Simulation summary

With HSE06 hybrid DFT, we obtain for Bi2Te in P-3m1, no. 164 a net magnetization of 0.00 μB/atom.